Computed values

When In5KSe8 (C2/m) is calculated with r2SCAN+rVV10, the bulk modulus is 36 GPa.

We ran r²SCAN on Bi2CoZr6 (P-62m) and found that its bulk modulus is 113 GPa.

We ran r²SCAN on NbW7 (P4/mmm) and found that its bulk modulus is 300 GPa.

We ran r2SCAN+rVV10 on NiCd4Zn3Sn8Sb16 (I-4) and found that its bulk modulus is 48 GPa.